Within r²SCAN on r²SCAN+rVV10 geometries, a Si atom (in C2H6ClSi; bonded to 2 C and Cl, and to 2 Ru of the surface) of reacted SiMe2Cl2 (split into C2H6ClSi (on Ru) and Cl (on Ru)) on bare Ru(0001) (coverage 0.99 per nm²) (remark: other products may be lower) is found to have an atoms-in-molecules (AIM) charge on Si in the ground state of 2.08 e, a Bader charge on Si in the core-hole state, including the charge of the hole of 1.14 e and an extra electrons in the adsorbate's Bader volumes with the core hole relative to the ground state (overestimate of charge transfer) of 1.12.